First-principles data

MgCu4Sn-type MgLaNi4, neutral missing La atom, 24-atom supercell
functional: TPSS
density of states within about 0.4 eV of the Fermi energy: 0.990 states/eV per atom